compound, space group, case, functional, result
vysotskite (palladium sulfide), P4_2/m, "neutral palladium vacancy (VPd) (site 1 of 3), Pd-rich limit, 32-atom supercell", PET-MAD-S 1.6 (machine-learned potential), formation enthalpy 2.34 eV
zircon-type ZrSiO4(110) slab, -, film thickness 9.4 Å, PBE, average nearest-neighbor distance 1.730 Å; slab thickness between the outermost nuclei 8.964 Å; minimum atomic pair distance r_min 1.632 Å